* ordered W₀.₅Mo₀.₅Si₂ (C2/m), (100) surface plane, 3.9 Å film: PBE mean density of states in a window of roughly ±0.2 eV centred on EF 1.102 states/eV per atom